DFT results

We ran r²SCAN on LaRu2Si2N (space group I4/mmm) (+3% uniaxial strain along [110], other dimensions held) and found that its ⟨dNN⟩ is 2.143 angstrom, its min. Si–1NN distance is 1.747 angstrom and its maximum first-shell Si–neighbour separation r_max is 1.747 angstrom.